Simulation summary

With MACE-MPA-0 (machine-learned potential), we obtain for V<sub>3</sub>Ta<sub>2</sub>CN<sub>4</sub> (space group No. 156) a C<sub>44</sub> of 64.34 GPa, a VRH Poisson's ratio of 0.337, a v<sub>L</sub> (polycrystal) of 6.842 km s⁻¹, a polycrystalline shear wave velocity of 3.393 km s⁻¹ and a Debye characteristic temperature from elastic data of 529.3 K. Calculations on Sn<sub>2</sub>PtTi<sub>6</sub> (space group No. 189) with MACE-MPA-0 (machine-learned potential) yield a C<sub>44</sub> of 64.79 GPa, a VRH Poisson's ratio of 0.351, a v<sub>L</sub> (polycrystal) of 4.914 km s⁻¹, a polycrystalline shear wave velocity of 2.356 km s⁻¹ and a Debye characteristic temperature from elastic data of 300.7 K.